With GGA-PBEsol, we obtain for D022 TiAl3 (I4/mmm) a mean density of states in a window of roughly ±0.2 eV centred on E_F of 0.436 states/eV per atom, a mean Fermi velocity ⟨v_F⟩ of 4.599 10⁵ m/s, a polarization-averaged intraband plasma energy of 4.230 eV, a basal-plane Drude plasma energy ħω_p of 4.375 eV, an ω_p ∥ c of 3.922 eV and a bulk resistivity × MFP, directional mean of 14.44 10⁻¹⁶ Ω m².